Calculations on YRuAsO in P4/nmm, No. 129 with r2SCAN meta-GGA yield a D(EF) of 0.236 per eV per atom.
With r2SCAN meta-GGA, we obtain for LiGa2 in Imma, No. 74 a D(EF) of 0.21 per eV per atom.
Calculations on γ-TiH in P42/mmc, No. 131 with r2SCAN meta-GGA yield a D(EF) of 0.43 per eV per atom.
With DFT (PBEsol), we obtain for Li6BaZn2 in P4/mmm, No. 123 a D(EF) of 0.67 per eV per atom.
Calculations on cubic Nb3Sn with DFT (PBEsol) yield a D(EF) of 1.61 per eV per atom.
Calculations on LaAcCrS4 in I4mm, No. 107 with r2SCAN+rVV10 yield a D(EF) of 0.041 per eV per atom.
Calculations on K2Au in I4/mmm, No. 139 with r2SCAN+rVV10 yield a D(EF) of 0.583 per eV per atom.
With r2SCAN meta-GGA, we obtain for LaThBe4C4 in P4/mmm, No. 123 a D(EF) of 0.303 per eV per atom.
With r2SCAN meta-GGA, we obtain for YRhH4 in C2/m, No. 12 a D(EF) of 0.199 per eV per atom.
With r2SCAN+rVV10, we obtain for YIrC in P42/mmc a D(EF) of 0.399 per eV per atom.
Calculations on Re2BeAlSi2 in P4mm, No. 99 with r2SCAN meta-GGA yield a D(EF) of 0.57 per eV per atom.
With r2SCAN meta-GGA, we obtain for TiWC2 in P63/mmc, No. 194 a D(EF) of 0.09 per eV per atom.
Calculations on ScZrTc4 in F-43m, No. 216 with r2SCAN meta-GGA yield a D(EF) of 1.099 per eV per atom.
Calculations on 1H-CaAlSi in P-6m2 with r2SCAN+rVV10 yield a D(EF) of 0.318 per eV per atom.
With r2SCAN meta-GGA, we obtain for Li9MgB9 in Cm, No. 8 a D(EF) of 0.15 per eV per atom.
With r2SCAN meta-GGA, we obtain for Ba3Sr2Ge3 in Ima2, No. 46 a D(EF) of 0.366 per eV per atom.
Calculations on HgTi2Si2N5 in P-3m1, No. 164 with r2SCAN+rVV10 yield a D(EF) of 0.15 per eV per atom.
With r2SCAN meta-GGA, we obtain for Ba3Ag2 in I4/mmm a D(EF) of 0.97 per eV per atom.
With r2SCAN meta-GGA, we obtain for LuRh3H8 in Pm-3m a D(EF) of 0.13 per eV per atom.
With r2SCAN meta-GGA, we obtain for Ni3P in I-4, No. 82 a D(EF) of 0.535 per eV per atom.